{"formula": "near-interface N_O in an a-HfO2/a-In3GaZn2O8 stack", "case": "site in the amorphous In3GaZn2O8 film, 0.5 Å off interface 1, bonds to 1 gallium, 1 hafnium and 1 zinc", "xc": "HSE06", "remark": "one site in one model; the glass itself may hold the carrier; includes a wider rearrangement of the stack; this method missed its lab check", "defect level (0/-1) above E_V of a-In3GaZn2O8 [eV]": 1.87, "trap depth below the conduction band of amorphous In3GaZn2O8, 0/-1 transition [eV]": 0.40, "defect level (0/-1) above E_V of a-HfO2 [eV]": 2.26, "trap depth below the conduction band of amorphous HfO2, 0/-1 transition [eV]": 3.29}